Simulation summary

With ωB97M-V/C-PCM//B3LYP-D4, we obtain for aqueous-phase Si–N bond scission by F⁻/NH₄⁺ in the SiN_x model cluster Si(NHSiH₃)₃-NH₂ (microsolvated by 3 additional H2O, c(preassociated etchant) = 1 mol/L, competing associative path, not the lowest path found) (remark: this method missed its lab check; ωB97M-V's Si-N barriers are far below those from measured etch rates) a free energy of activation ΔG_act (25 °C, max. rise from reactants or any prior minimum) of 63.6 kJ mol⁻¹.
Calculations on water-induced Si–Ge bond scission in aqueous SiH(GeH₃)(SiH₃)-GeH₃ (a molecular model of SiGe) (associative pathway in pure water, 3 extra explicit H2O) with LC-ωPBE-D3(BJ)/SMD//B3LYP-D4 (remark: this method missed its lab check; rough, as its top isn't a saddle; ωB97M-V's barriers for Ge and SiGe are far above those from measured etch rates) yield a free energy of activation ΔG_act (25 °C, max. rise from reactants or any prior minimum) of 137.0 kJ mol⁻¹ and a log10 k (Eyring, per bond, k in s⁻¹, 25 °C, pure water) of -11.2.
With r2SCAN-D4/SMD//B3LYP-D4, we obtain for aqueous-phase Si–O bond scission by HF in the Si model cluster SiH(SiH₃)₂-OH (3 additional explicit water molecules, 1 M etchant, associative mechanism) (remark: this method missed its lab check) a free energy of activation ΔG_act (25 °C, max. rise from reactants or any prior minimum) of 52.7 kJ mol⁻¹ and a log10 of the reaction rate per bond in 1/s from the Eyring equation at 25 °C with 1 M etchant of 3.6.
Calculations on the splitting of TaO(OH)₂-OTaO(OH)₂ (Ta₂O₅ model cluster) at the Ta–O bond by H₂O₂ (its O–O bond remaining unbroken) under aqueous conditions (microsolvated by 3 extra waters, 1 mol/L etchant, metal binds the entering ligand first) with ωB97M-V/SMD//B3LYP-D4 (remark: this method missed its lab check; the metal has fewer neighbors than in many solids, so may react far more easily than its film; the metal may hold too few waters; ωB97M-V's barriers on metals are below measured ones; forms with a further bridge, which can be much lower, were left out) yield a free energy of activation ΔG_act (25 °C, max. rise from reactants or any prior minimum) of 62.0 kJ mol⁻¹ and a log10 of the reaction rate per bond in 1/s from the Eyring equation at 25 °C with 1 M etchant of 1.9.
Calculations on the cleavage of the Si-H bond in SiH₃-H by aqueous F⁻ (3 additional explicit water molecules, 1 M etchant, associative mechanism) with LC-ωPBE-D3(BJ)/SMD//B3LYP-D4 (remark: this method missed its lab check) yield a free energy of activation ΔG_act (25 °C, max. rise from reactants or any prior minimum) of 112.1 kJ mol⁻¹ and a log10 of the reaction rate per bond in 1/s from the Eyring equation at 25 °C with 1 M etchant of -6.9.
With DLPNO-CCSD(T)/CBS//B3LYP-D4 plus ωB97M-V/SMD solvation, we obtain for Si(SiH₃)₃-H + HCl (Si-H cleavage in water, Si cluster model) (direct mechanism with no adduct intermediate, 3 additional explicit waters, preformed etchant complex at 1 mol/L) (remark: this method missed its lab check) a free energy of activation ΔG_act (25 °C, max. rise from reactants or any prior minimum) of 107.1 kJ mol⁻¹ and a log10 of the Eyring rate constant per bond (s⁻¹) at 25 °C and 1 M preassociated etchant of -6.0.
With r2SCAN-D4/SMD//B3LYP-D4, we obtain for HF attack on GeH₃-OH in water with cleavage of the Ge-O bond (3 additional explicit water molecules, 1 M etchant, associative mechanism) (remark: this method missed its lab check) a free energy of activation ΔG_act (25 °C, max. rise from reactants or any prior minimum) of 53.7 kJ mol⁻¹ and a log10 of the reaction rate per bond in 1/s from the Eyring equation at 25 °C with 1 M etchant of 3.4.
With ωB97M-V/SMD//B3LYP-D4, we obtain for the aqueous cleavage of the Hf-O bond of Hf(OH)3-OTi(OH)3 (a cluster model of doped or mixed HfO2) by F⁻ (3 further explicit waters, etchant at 1 mol/L, an alternative to the lowest path found, a path on which the metal first binds the new group) (remark: this method missed its lab check; the metal has fewer neighbors than in many solids, so may react far more easily than its film; the metal may hold too few waters; ωB97M-V's barriers on metals are below measured ones; forms with a further bridge, which can be much lower, were left out) a free energy of activation ΔG_act (25 °C, max. rise from reactants or any prior minimum) of 66.7 kJ mol⁻¹.
Calculations on Ge cluster model Ge(GeH₃)(OH)₂-GeH₃ undergoing Ge-Ge oxidation by peroxyacetic acid in water (3 additional explicit water molecules, 1 M etchant, stepwise oxidation) with r2SCAN-D4/SMD//B3LYP-D4 (remark: this method missed its lab check; ωB97M-V's barriers for Ge and SiGe are far above those from measured etch rates) yield a free energy of activation ΔG_act (25 °C, max. rise from reactants or any prior minimum) of 62.0 kJ mol⁻¹ and a log10 of the reaction rate per bond in 1/s from the Eyring equation at 25 °C with 1 M etchant of 1.9.
Calculations on cleavage of the Si–O bond in Si(CH₃)₂(OH)-OSi(OH)₃, a molecular model of low-k organosilicate glass, by the F⁻ ion in water (explicit solvation by 3 extra waters, 1 molar etchant, direct channel, not via an adduct) with PBE0-D3(BJ)/SMD//B3LYP-D4 (remark: this method missed its lab check; a lower path may exist) yield a free energy of activation ΔG_act (25 °C, max. rise from reactants or any prior minimum) of 113.2 kJ mol⁻¹ and a log10 of the reaction rate per bond in 1/s from the Eyring equation at 25 °C with 1 M etchant of -7.0.
Calculations on HF₂⁻-induced rupture of the Si–C bond of Si(OH)F₂-CH₂SiH₃ (a molecular model of SiC or SiCO) in aqueous media (3 additional explicit water molecules, 1 M etchant, associative mechanism) with ωB97M-V/C-PCM//B3LYP-D4 (remark: this method missed its lab check; B3LYP-D4 and ωB97M-V disagree, so the saddle may be misplaced) yield a free energy of activation ΔG_act (25 °C, max. rise from reactants or any prior minimum) of 113.1 kJ mol⁻¹ and a log10 of the reaction rate per bond in 1/s from the Eyring equation at 25 °C with 1 M etchant of -7.0.
Calculations on the aqueous cleavage of the Ge-Si bond of GeH3-SiH3 (a cluster model of SiGe) by water (3 further explicit waters, in pure water, direct path with no adduct) with PBE0-D3(BJ)/SMD//B3LYP-D4 (remark: this method missed its lab check; ωB97M-V's barriers for Ge and SiGe are far above those from measured etch rates) yield a free energy of activation ΔG_act (25 °C, max. rise from reactants or any prior minimum) of 194.1 kJ mol⁻¹ and a log10 k (Eyring, per bond, k in s⁻¹, 25 °C, pure water) of -21.2.
Calculations on the aqueous cleavage of the Hf-N bond of Hf(OH)3-NH2 (a cluster model of the oxidised surface of a nitride of Hf) by acid hydrolysis with H3O⁺ (3 further explicit waters, etchant at 1 mol/L, hydrolysis) with PBE0-D3(BJ)/SMD//B3LYP-D4 (remark: this method missed its lab check; the metal has fewer neighbors than in many solids, so may react far more easily than its film; the metal may hold too few waters; ωB97M-V's barriers on metals are below measured ones) yield a free energy of activation ΔG_act (25 °C, max. rise from reactants or any prior minimum) of 47.0 kJ mol⁻¹ and a log10 of the reaction rate per bond in 1/s from the Eyring equation at 25 °C with 1 M etchant of 4.6.
Calculations on the reaction of the F⁻ anion with Ge(OH)₃–OGe(OH)₃ (model compound for GeO₂) that cleaves the Ge–O linkage in water (3 additional explicit waters, etchant concentration 1 mol/L, associative mechanism, alternative to the lowest-energy path located) with PBE0-D3(BJ)/SMD//B3LYP-D4 (remark: this method missed its lab check) yield a free energy of activation ΔG_act (25 °C, max. rise from reactants or any prior minimum) of 59.3 kJ mol⁻¹.
With DLPNO-CCSD(T)/CBS//B3LYP-D4 plus ωB97M-V/SMD solvation, we obtain for HF₂⁻-induced Ge–O bond breaking in the oxidized-SiGe model compound Ge(OH)₃-OSiH₃ in water (3 additional explicit waters, etchant concentration 1 mol/L, associative mechanism, alternative to the lowest-energy path located) (remark: this method missed its lab check; the vibrations don't confirm a saddle) a free energy of activation ΔG_act (25 °C, max. rise from reactants or any prior minimum) of 44.4 kJ mol⁻¹.
With PBE0-D3(BJ)/SMD//B3LYP-D4, we obtain for the aqueous reaction in which HF breaks the Ge-Ge bond of the Ge model cluster Ge(OH)₃-GeH₃ (3 additional explicit water molecules, 1 M etchant, associative mechanism) (remark: this method missed its lab check; ωB97M-V's barriers for Ge and SiGe are far above those from measured etch rates) a free energy of activation ΔG_act (25 °C, max. rise from reactants or any prior minimum) of 151.9 kJ mol⁻¹ and a log10 of the reaction rate per bond in 1/s from the Eyring equation at 25 °C with 1 M etchant of -13.8.
With ωB97M-V/SMD//B3LYP-D4, we obtain for OH⁻ attack on a Ga(OH)₂(H₂O)-AsH₂ cluster representing GaAs with Ga–As bond rupture in aqueous medium (no further explicit waters, etchant at 1 mol/L, hydrolysis) (remark: this method missed its lab check; the metal has fewer neighbors than in many solids, so may react far more easily than its film; the metal may hold too few waters; with so few waters the separated reactants lie too high, so the etchant seems too reactive; ωB97M-V's barriers on metals are below measured ones) a free energy of activation ΔG_act (25 °C, max. rise from reactants or any prior minimum) of 88.4 kJ mol⁻¹ and a log10 of the reaction rate per bond in 1/s from the Eyring equation at 25 °C with 1 M etchant of -2.7.
Calculations on the aqueous cleavage of the Si-F bond of Si(OSiH3)2(OH)-F (a cluster model of fluorinated SiO2) by OH⁻ (3 additional explicit water molecules, 1 M etchant, associative mechanism) with PBE0-D3(BJ)/SMD//B3LYP-D4 (remark: this method missed its lab check) yield a free energy of activation ΔG_act (25 °C, max. rise from reactants or any prior minimum) of 64.7 kJ mol⁻¹ and a log10 of the reaction rate per bond in 1/s from the Eyring equation at 25 °C with 1 M etchant of 1.5.
Calculations on aqueous Si-O hydrolysis of low-k OSG (cluster model Si(OSiH₃)₂(CH₃)-OSiH₃) (associative pathway in pure water, 3 extra explicit H2O) with r2SCAN-D4/SMD//B3LYP-D4 (remark: this method missed its lab check) yield a free energy of activation ΔG_act (25 °C, max. rise from reactants or any prior minimum) of 98.5 kJ mol⁻¹ and a log10 k (Eyring, per bond, k in s⁻¹, 25 °C, pure water) of -4.5.
Calculations on the aqueous cleavage of the As-O bond of As(OH)2-OAs(OH)2 (a cluster model of the native oxide of a III-V compound of As) by HF (3 further explicit waters, etchant at 1 mol/L, direct path with no adduct) with r2SCAN-D4/SMD//B3LYP-D4 (remark: this method missed its lab check) yield a free energy of activation ΔG_act (25 °C, max. rise from reactants or any prior minimum) of 59.7 kJ mol⁻¹ and a log10 of the reaction rate per bond in 1/s from the Eyring equation at 25 °C with 1 M etchant of 2.3.
With ωB97M-V/SMD//B3LYP-D4, we obtain for Si–Si bond oxidation by HO₂⁻ in water at a Si(OH)F-Si edge site of the H-capped Si10 cage cluster modeling Si(100) (3 additional explicit water molecules, 1 M etchant, stepwise oxidation) (remark: this method missed its lab check; rough, as its top isn't a saddle) a free energy of activation ΔG_act (25 °C, max. rise from reactants or any prior minimum) of 36.9 kJ mol⁻¹ and a log10 of the reaction rate per bond in 1/s from the Eyring equation at 25 °C with 1 M etchant of 6.3.
Calculations on P–O bond cleavage by H2O in the PSG cluster model PO(OH)₂-OSi(OH)₃ in aqueous solution (direct reaction in pure water with no adduct, 3 more waters included explicitly, alternative to the lowest route found) with PBE0-D3(BJ)/SMD//B3LYP-D4 (remark: this method missed its lab check) yield a free energy of activation ΔG_act (25 °C, max. rise from reactants or any prior minimum) of 155.2 kJ mol⁻¹.
With r2SCAN-D4/SMD//B3LYP-D4, we obtain for the reaction of Si(OH)₃–OSiH₃ (model compound for SiO₂) with HF and the H₃O⁺ ion that cleaves the Si–O linkage in water (3 extra explicit H2O, [preassociated etchant] = 1 M, associative mechanism) (remark: this method missed its lab check) a free energy of activation ΔG_act (25 °C, max. rise from reactants or any prior minimum) of 60.1 kJ mol⁻¹ and a log10 of the Eyring rate constant per bond (s⁻¹) at 25 °C and 1 M preassociated etchant of 2.3.
With LC-ωPBE-D3(BJ)/SMD//B3LYP-D4, we obtain for Ga-O scission by HO₂⁻(aq) (no O-O scission in the anion, Ga₂O₃ modeled as the cluster Ga(OH)₂(H₂O)-OGa(OH)₂(H₂O)) (microsolvated by 3 extra waters, 1 mol/L etchant, metal binds the entering ligand first) (remark: this method missed its lab check; the metal has fewer neighbors than in many solids, so may react far more easily than its film; the metal may hold too few waters; ωB97M-V's barriers on metals are below measured ones; forms with a further bridge, which can be much lower, were left out) a free energy of activation ΔG_act (25 °C, max. rise from reactants or any prior minimum) of 46.6 kJ mol⁻¹ and a log10 of the reaction rate per bond in 1/s from the Eyring equation at 25 °C with 1 M etchant of 4.6.
With LC-ωPBE-D3(BJ)/SMD//B3LYP-D4, we obtain for the oxidation of the Si–Si bond in the silicon cluster model Si(SiH₃)₃–SiH₃ by aqueous peracetic acid (3 extra explicit waters, c(etchant) = 1 mol/L, oxidation in one step) (remark: this method missed its lab check) a free energy of activation ΔG_act (25 °C, max. rise from reactants or any prior minimum) of 126.6 kJ mol⁻¹ and a log10 of the reaction rate per bond in 1/s from the Eyring equation at 25 °C with 1 M etchant of -9.4.
With LC-ωPBE-D3(BJ)/SMD//B3LYP-D4, we obtain for the H₃PO₄-assisted Si-O hydrolysis step in aqueous etching of SiO₂ (modeled by the Si(OH)₃-OSiH₃ cluster) (3 additional explicit water molecules, 1 M etchant, associative mechanism) (remark: this method missed its lab check) a free energy of activation ΔG_act (25 °C, max. rise from reactants or any prior minimum) of 83.2 kJ mol⁻¹ and a log10 of the reaction rate per bond in 1/s from the Eyring equation at 25 °C with 1 M etchant of -1.8.
Calculations on Si–H bond cleavage in the silicon cluster model SiH(SiH₃)₂-H by OH⁻ in aqueous solution (3 additional explicit water molecules, 1 M etchant, associative mechanism) with ωB97M-V/SMD//B3LYP-D4 (remark: this method missed its lab check) yield a free energy of activation ΔG_act (25 °C, max. rise from reactants or any prior minimum) of 65.7 kJ mol⁻¹, a log10 of the reaction rate per bond in 1/s from the Eyring equation at 25 °C with 1 M etchant of 1.3 and an Eyring log(k_2/M⁻¹ s⁻¹) per bond at 25 °C and infinite dilution of 1.3.
With ωB97M-V/C-PCM//B3LYP-D4, we obtain for the two-HF pathway for In–O cleavage in the In(OH)₂(H₂O)-OIn(OH)₂(H₂O) model of In₂O₃ in aqueous solution (microsolvated by 3 additional waters, etchant at 1 mol L⁻¹ with its components already associated, alternative to the lowest-energy path found, new group first adds to the metal) (remark: this method missed its lab check; the metal has fewer neighbors than in many solids, so may react far more easily than its film; the metal may hold too few waters; ωB97M-V's barriers on metals are below measured ones; forms with a further bridge, which can be much lower, were left out) a free energy of activation ΔG_act (25 °C, max. rise from reactants or any prior minimum) of 53.2 kJ mol⁻¹.
Calculations on the Si–O bond-breaking reaction of the SiO₂ model cluster SiF₃-OSi(OH)₃ with HF and AcOH in water (3 extra explicit H2O, [preassociated etchant] = 1 M, associative mechanism) with PBE0-D3(BJ)/SMD//B3LYP-D4 (remark: this method missed its lab check) yield a free energy of activation ΔG_act (25 °C, max. rise from reactants or any prior minimum) of 27.6 kJ mol⁻¹ and a log10 of the Eyring rate constant per bond (s⁻¹) at 25 °C and 1 M preassociated etchant of 8.0.
Calculations on the aqueous cleavage of the Ge-O bond of GeH(GeH3)2-OH (a cluster model of germanium) by HF2⁻ (3 further explicit waters, etchant at 1 mol/L, an alternative to the lowest path found, associative path) with PBE0-D3(BJ)/SMD//B3LYP-D4 (remark: this method missed its lab check; rough, as a constrained structure stands in for a saddle) yield a free energy of activation ΔG_act (25 °C, max. rise from reactants or any prior minimum) of 56.7 kJ mol⁻¹.
Calculations on the reaction of HF with Ti(OH)₂F–OTi(OH)₃ (model compound for TiO₂) that cleaves the Ti–O linkage in aqueous solution (microsolvated by 3 extra waters, 1 mol/L etchant, metal binds the entering ligand first) with LC-ωPBE-D3(BJ)/SMD//B3LYP-D4 (remark: this method missed its lab check; the metal has fewer neighbors than in many solids, so may react far more easily than its film; the metal may hold too few waters; ωB97M-V's barriers on metals are below measured ones; forms with a further bridge, which can be much lower, were left out) yield a free energy of activation ΔG_act (25 °C, max. rise from reactants or any prior minimum) of 43.0 kJ mol⁻¹ and a log10 of the reaction rate per bond in 1/s from the Eyring equation at 25 °C with 1 M etchant of 5.3.
With r2SCAN-D4/SMD//B3LYP-D4, we obtain for aqueous-phase OH⁻-induced scission of the silicon–oxygen bond in SiF₃-OPO(OH)₂ (a cluster representing phosphorus-doped silica glass) (3 additional explicit water molecules, 1 M etchant, associative mechanism) (remark: this method missed its lab check) a free energy of activation ΔG_act (25 °C, max. rise from reactants or any prior minimum) of 23.9 kJ mol⁻¹ and a log10 of the reaction rate per bond in 1/s from the Eyring equation at 25 °C with 1 M etchant of 8.6.